Calculated properties

| compound | system | method | remark | result |
|---|---|---|---|---|
| substitutional W on Mo sites at the (114)[11̄0] symmetric tilt grain boundary of C11b-MoSi₂ | one solute atom per 0.81 nm² | RPBE | not checked against measurements; the fracture surfaces are metastable | ΔW_sep per solute atom (Rice-Wang), as-cleaved solute site, negative for embrittlement 0.28 eV |
| rearranged OH-bearing amorphous Al₂O₃ surface at an adsorbed HCl coverage of 1.8 nm⁻² | reaction HCl(g) → HCl(surface, split or whole), 1.11 nm² cell | r2SCAN+rVV10 | not checked against measurements; a rebuilt layer, which a real surface needn't reach; one patch of a glass that a learned potential made | coverage-averaged reaction energy, 0.9 nm⁻² → this coverage -1.07 eV |